Simulation summary

Calculations on Cd₂SbBF₄ in P2₁2₁2₁ with r2SCAN+rVV10 yield an E_f of -2.03 eV per atom.

Calculations on PtI₄ in Cmmm with rev-vdW-DF2 yield an E_f of -0.09 eV per atom. Experimentally, PtI4 (phase not stated) has a formation enthalpy of -72.8 kJ/mol (298 K).

With DFT (r2SCAN), we obtain for CsAlTe₂ in C2/c an E_f of -1.02 eV per atom.

With DFT (r2SCAN), we obtain for AcInSb₂ in Cmcm an E_f of -0.82 eV per atom.